{"compound": "reaction Ni(CH2CHCH2)(Cp)* → Ni(cyclo[CCHCHCHCH])(CH2CHCH2)* + H* on Ni-terminated δ-Ni2Si(100) (axes b < a < c) precovered with 2.9 N(CH3)2 per nm²", "system": "in-plane cell area 1.05 nm²", "method": "rev-vdW-DF2", "remark": "the layer rearranges into a higher form than its reference, and a lower one may exist", "C-H distance in the transition state (breaking bond) [Å]": 1.99, "magnitude of the transition state's imaginary frequency (rigid slab) [cm-1]": 364, "net Bader charge on the adsorbate in the transition state [e]": -0.73, "zero-point correction to the forward barrier [eV]": -0.20}
{"compound": "IrAl", "space_group": "Pm-3m, no. 221", "system": "vacancy-mediated Y diffusion, substitutional on the Ir site, paired with V_Ir", "method": "optB86b-vdW on r2SCAN geometries", "remark": "not checked against measurements; an upper bound; activation energies built on it missed their lab check", "migration barrier (in all three dimensions) [eV]": 3.85, "top of the highest hop in which the guest moves (above the lowest guest-vacancy pair) [eV]": 1.44}
{"compound": "rhodium aluminide", "space_group": "Pm-3m, no. 221", "system": "Ta in solid solution, chemical-potential range limited by precipitation of the pure elements or by vacancies forming spontaneously, without other compounds as competing phases", "method": "DFT-r2SCAN", "remark": "this method missed its lab check; may not be converged with the cell's size; this route is in doubt", "equilibrium activation energy of diffusion by Al vacancies, from its most stable site (Rh-rich) [eV]": 3.24, "equilibrium activation energy of diffusion by Al vacancies, from its most stable site (Al-rich) [eV]": 5.07}
{"compound": "a-In–Ga–Zn–O with cation ratio In:Ga:Zn = 2:3:1", "system": "Zn atom (bonded to 4 O; to 5 O without the defect; 2.14 Å from the defect) at an O vacancy (charge +2; the missing O was bonded to 2 Ga and 1 Zn; nearest metals Ga at 2.0 Å, Zn at 2.1 Å, Zn at 2.7 Å, Ga at 3.2 Å and Ga at 3.2 Å)", "method": "LAK on r2SCAN geometries", "remark": "such values missed their lab check; a learned potential made the glass; includes a lasting rearrangement of the glass", "quadrupole coupling C_Q of ⁶⁷Zn [MHz]": -12.2}
{"compound": "GaF3(01-12) (5-fold-coordinated site)", "system": "ligand transfer F* + NbCl5 → Cl* + NbFCl4, which hands Cl to a top Ga atom (originally bonded to 5 F), surface area of 2.01 nm² per cell", "method": "rev-vdW-DF2//r2SCAN+rVV10", "remark": "not checked against measurements; the ligand ends on another atom", "reaction energy (from the most strongly bound state found to the separated products) [eV]": 1.49}
{"compound": "normal spinel magnesium aluminium oxide", "system": "Re_Al", "method": "DFT-HSE06", "remark": "spin-orbit coupling matters here, and is left out; less sure for a partly filled d or f shell; a charge may not be stable; the host's gap may be too narrow", "transition level above valence band (-1/-2) [eV]": 6.89, "transition level below conduction band (-1/-2) [eV]": 0.30}
{"compound": "amorphous Ga2O3 (a-Ga2O3)", "system": "Ga atom (bonded to 4 O; 3.18 Å from the defect) at interstitial H (charge +1; as a hydroxyl; nearest metals Ga at 2.3 Å, Ga at 2.4 Å, Ga at 2.4 Å, Ga at 2.5 Å and Ga at 2.9 Å)", "method": "LAK on r2SCAN geometries", "remark": "such values missed their lab check; a learned potential made the glass", "quadrupole coupling C_Q of ⁷¹Ga [MHz]": 25.0}
{"compound": "4H-SiC", "space_group": "P63mc", "system": "Mg on Si's site next to interstitial H, on the quasi-cubic site of Si, net spin 1 μB at charge 0 and 0 μB at charge -1", "method": "DD-r2SCAN", "remark": "such barriers missed their lab check, and real ones can be far lower", "Marcus capture barrier (hole capture at charge -1) [eV]": 0.14}
{"compound": "W-N bond breaking by aqueous HCl etchant on surface-oxidized W nitride (surface cluster model WO2(OH)-NHWO2OH)", "system": "via initial addition of the incoming ligand to the metal, 1 M etchant as a preformed complex, 3 added explicit waters", "method": "ωB97M-V/C-PCM//B3LYP-D4", "remark": "this method missed its lab check; the change with temperature is unreliable; the metal has fewer neighbors than in many solids, so may react far more easily than its film; the metal may hold too few waters; ωB97M-V's barriers on metals are below measured ones; forms with a further bridge, which can be much lower, were left out", "log10 of the Eyring rate per bond in s⁻¹ (80 °C, 1 mol/L of preassociated etchant)": 6.7}
{"compound": "hydroxylated m-ZrO2(-111) with 4.5 bridging OH groups per nm²", "system": "reaction O-Zr(C5H5)(NMe2)2* → O-ZrH(C5H5)(NMe2)* + MeN=CH2 (β-hydride elimination; following O-H* + ZrCp(NMe2)3 → O-Zr(C5H5)(NMe2)2* + HNMe2; the grafted Zr is bonded to two O of the surface), A = 1.33 nm² per surface cell", "method": "r2SCAN+rVV10", "remark": "the saddle may be that of another motion", "Zr-H distance at the transition state (a bond that the reaction forms) [Å]": 1.84, "C-H distance at the transition state (a bond that the reaction breaks) [Å]": 2.27, "Zr-N distance at the transition state (a bond that the reaction breaks) [Å]": 4.09, "lower bound on the transition state's imaginary frequency [cm-1]": 57}
{"compound": "diamond cubic elemental silicon", "space_group": "Fd-3m, no. 227", "system": "(Sn_Si + Zn_Si) complex, energetically preferred configuration in each charge state", "method": "DFT-r2SCAN", "remark": "the spin is unsure", "transition level above valence band (0/-1) [eV]": 0.28, "pressure coefficient of the transition level's height above the valence band (0/-1) [meV/GPa]": 2, "pressure coefficient of the transition level's depth below the conduction band (0/-1) [meV/GPa]": -20}
{"compound": "molybdenum", "space_group": "Im-3m, no. 229", "system": "(100) cleavage through a layer of substitutional Si on Mo sites, 2.52 Si atoms/nm² (1 per 4 primitive surface cells), charge-neutral supercell, cleaved between atomic layers 1.58 Å apart", "method": "DFT-r2SCAN", "remark": "r2SCAN probably overstates the clean faces' magnetism", "traction (at a rigid opening of 2.2 Å) [GPa]": 11.1}
{"compound": "the reaction Ni(CH2CHCH2)(Cp)* → Ni(CH2CHCH2)* + (Cp)* on Al/Ni-terminated NiAl(110) precovered with 12.8 Al per nm²", "system": "0.94 nm² cell", "method": "optB88-vdW//rev-vdW-DF2", "remark": "the same calculation in rev-vdW-DF2 missed its lab check on clean surfaces' barriers; the barrier may be far too high, as the path may not begin at the reactant's lowest pose; the saddle has no imaginary mode on a rigid slab; DFT didn't follow the whole path; it binds differently on the clean surface; the clean surface's value is doubtful", "energy of the transition state less that on the clean surface, both relative to the gas [eV]": -1.61}
{"compound": "monoclinic HfO2", "space_group": "P21/c", "system": "Si on Hf's site next to a vacancy of O, on the O site with 3 Hf neighbours at a mean 2.08 Å, net spin 0 μB at charge -2 and 1 μB at charge -3, in a metastable form at charge -2", "method": "DFT-r2SCAN", "remark": "it has rearranged away from the named sites; one charge is never the lowest (negative U); the host also self-traps holes; such values missed their lab check", "emission width at 0 K (hole capture at charge -3) [eV]": 0.41}
{"compound": "isolated Ti atom dissolved interstitially in an amorphous Si-rich SiN:H dielectric (H atomic fraction 13%)", "system": "in charge state 0, mean value across supercells", "method": "DD-PBE0 on r2SCAN geometries", "remark": "not checked against measurements; the glass is a bond-switching model; an electronic state is unsure; a lower path may be missing", "barrier to migrate 10 Å from its lowest site [eV]": 3.46}
{"compound": "H2O2/F⁻ oxidation of the Si-Si bond in the silicon cluster model SiH(SiH3)F-SiH3, in water", "system": "extra explicit H2O: 3, etchant: 1 M and preassociated, oxidation: multistep", "method": "ωB97M-V/SMD//B3LYP-D4", "remark": "this method missed its lab check; no saddle was found, so a constrained structure stands in for it", "Gibbs energy of the first transition state relative to the separated reactants (Si-O forms and H transfer, 25 °C) [kJ/mol]": 37.5}
{"compound": "SnF4 (001) surface", "system": "reaction Sn* + PEt3(g) → Sn(PEt3)* at a top Sn atom (originally bonded to 6 F), surface area of 1.65 nm² per cell", "method": "ωB97M-V//r2SCAN+rVV10", "remark": "not checked against measurements; a state may be metastable", "reaction energy of the ligand's uptake [eV]": -2.66}
{"compound": "hexagonal gallium mononitride", "system": "(Sc_Ga + N_i) complex, charge -1, C1 symmetry, local vibrational mode: the highest of 5, an asymmetric N-N-Ga stretch", "method": "PBEsol at r2SCAN's lattice", "remark": "the structure may be metastable in r2SCAN", "harmonic wavenumber [cm-1]": 1102}
{"compound": "reactant complex of the gas-phase abstraction Al(CH3CH(CH3)O)(CH3)2 + Br → Al(CH3CH(CH2)O)(CH3)2 + HBr", "system": "doublet spin state", "method": "ωB97X-D3(BJ)", "entropy at 298 K and 1 bar relative to the separated reactants [J/(mol K)]": -118.8, "Al-Br distance (additional bond between the two reactants) [Å]": 2.28, "Al-Br Mayer bond order (additional bond between the two reactants)": 1.07, "total Hirshfeld charge on the first reactant's atoms [e]": 0.23, "net spin population on the first reactant's atoms": 0.96}
{"compound": "V2AlC", "space_group": "P63/mmc", "system": "Mo migration by the vacancy mechanism, on Al's site, paired with a vacancy of Al", "method": "DFT-r2SCAN", "remark": "this method missed its lab check; diffusion in real samples may be far faster", "activation energy of diffusion with equilibrium vacancies (against bulk Al) [eV]": 4.34}
{"compound": "an extra Nb atom in amorphous Ni50Ta50", "system": "relaxed from the largest voids, mean over sites", "method": "RPBE on r2SCAN geometries", "remark": "the same calculation in r2SCAN missed its lab check; a learned potential made the glass; other atoms move most in some hops; single hops understate the barrier to diffusion", "barrier of the easiest single hop [eV]": 1.68}
{"compound": "a-In–Ga–Zn–O with cation ratio In:Ga:Zn = 3:2:1", "system": "O atom (bonded to 2 In and 1 Ga; 3.05 Å from the defect) at an O vacancy (charge 0; the missing O was bonded to 3 In and 1 Ga; nearest metals In at 1.9 Å, In at 2.1 Å, In at 2.4 Å, Ga at 2.4 Å and Ga at 3.7 Å)", "method": "DFT-r2SCAN", "remark": "not checked against measurements; a learned potential made the glass; it may ionize in a larger cell; with the core hole its sign may differ", "initial-state O 1s binding-energy shift (relative to its element's mean in the defect-free film) [eV]": -0.26, "initial-state O 1s binding-energy shift (relative to the same atom without the defect) [eV]": 0.05}
{"compound": "the reaction TiCp2* → Ti(cyclo[CCHCHCHCH])(Cp)* + H* on Si/Ti-terminated Ti5Si3(0001)", "method": "r2SCAN+rVV10//rev-vdW-DF2", "remark": "the same calculation in rev-vdW-DF2 missed its lab check; run without spin, with rev-vdW-DF2's change with spin added; the program warned about an electronic state", "activation barrier from the adsorbed reactant [eV]": 0.68}
{"compound": "Ga on In's site beside a vacancy of Se in free-standing monolayer InSe", "method": "DFT-HSE06", "remark": "a lower bound, as the guest's own compounds aren't counted; not checked against measurements", "formation energy when neutral (In-rich, with Ga from solid Ga) [eV]": 1.37, "formation energy when neutral (Se-rich, with Ga from solid Ga) [eV]": 1.37}
{"compound": "SiMe3Cl adsorbed on Pt(111), with a quarter layer of O in fcc hollows (2×2)", "system": "intact molecule, surface coverage 0.94 nm^-2", "method": "r2SCAN+rVV10", "remark": "not checked against measurements; at best metastable, as a reacted form is lower in r2SCAN+rVV10", "adsorption energy (negative if bound) [eV]": -0.77}
{"compound": "aluminium nitride", "space_group": "P63mc, no. 186", "system": "Co substituting for Al at a mixed (a+c) threading dislocation, 1/3⟨11-23⟩ dislocation on (1-100), line parallel to [0001], energetically preferred core among those found, defect–defect distance along the line 10.0 Å", "method": "HSE06 on r2SCAN geometries", "remark": "the same calculation in r2SCAN missed its lab check in Si; may not be converged with the cell's size", "binding energy to the dislocation (positive if they attract, charge -1) [eV]": 1.17, "binding energy to the dislocation (positive if they attract, charge +1) [eV]": 2.26, "binding energy to the dislocation (positive if they attract, charge 0) [eV]": 1.56, "binding energy to the dislocation (positive if they attract, charge -2) [eV]": 2.98}
{"compound": "indium on the silicon site near the interface of a-SiO2 on a-InGaZnO4", "system": "2.1 Å from interface 2 in a-SiO2, coordinated by 4 O", "method": "TASK", "remark": "one site in one model; includes a wider rearrangement of the stack; involves a charge at which the stack's own anions bond to each other; not converged with the cell's size; the same calculation in HSE06 missed its lab check", "transition level above valence band of amorphous InGaZnO4 (+1/-1) [eV]": 0.08}
{"compound": "shorted metal-ferroelectric-metal structure of Pca2_1 Hf0.5Zr0.5O2(001) with Ti-terminated TiN(111) as top and bottom electrodes", "system": "8 cation planes thick, ordered alloy, rock-salt TiN strained to fit the film, abrupt single-domain model, polarization counted from cubic fluorite, with 1/2 O added and 1/2 H added for each outermost cation at its top interface, polarized away from the top interface", "method": "PBEsol on r2SCAN+rVV10 geometries", "remark": "the same calculation in HSE06 missed its lab check; the film became distorted at an interface", "electron barrier (interface that the polarization points away from) [eV]": 0.66, "electron barrier (interface that the polarization points toward) [eV]": 0.29, "hole barrier (interface that the polarization points away from) [eV]": 3.35, "hole barrier (interface that the polarization points toward) [eV]": 3.72}
{"compound": "an extra La atom in amorphous CaMgSi2O6", "system": "charge +3, mean over cells", "method": "DD-PBE0 on r2SCAN geometries", "remark": "not checked against measurements; a learned potential made the glass; a lower path may be missing", "barrier to migrate 10 Å from its lowest site [eV]": 3.89}
{"compound": "an As vacancy with added 2 F near the interface of Al2O3 on As-terminated GaAs(001)", "system": "0.7 Å into the GaAs from interface 1, the upper As-terminated (001) face of GaAs against Al2O3", "method": "DFT-HSE06", "remark": "one site in one model; includes a wider rearrangement of the stack; the defect moves or rebonds away from this site; this method missed its lab check", "transition level above valence band of GaAs (+1/-1) [eV]": 0.93}
{"compound": "bilayer with HfSe2 below and ZrSSe above, AbC CaB stacking, ZrSSe layered S-Zr-Se from the bottom", "system": "atomic planes listed from the bottom, A/B/C for anions, layers strained to share one in-plane unit cell", "method": "optB86b-vdW", "remark": "not checked against measurements", "electrostatic potential step (vacuum above minus below) [mV]": -90.7}
{"compound": "silicon (space group Fd-3m) substitutionally doped with nitrogen to 2.3×10²⁰ atoms/cm³ (0.463 atomic percent)", "system": "ordered neutral dopants, r2SCAN lattice parameters of the pristine host, site symmetry 3m, spin-orbit coupling neglected", "method": "DFT-r2SCAN", "remark": "not checked against measurements; another form is close in energy, and other methods may prefer it", "shift on doping of the lowest level into which the conduction band edge splits (minority spin) [eV]": -0.068, "spectral weight of the lowest level into which the conduction band edge splits (minority spin) [%]": 35, "shift on doping of the second-lowest level into which the conduction band edge splits (minority spin) [eV]": 0.012, "spectral weight of the second-lowest level into which the conduction band edge splits (minority spin) [%]": 48, "shift on doping of the third-lowest level into which the conduction band edge splits (minority spin) [eV]": 0.185, "spectral weight of the third-lowest level into which the conduction band edge splits (minority spin) [%]": 15}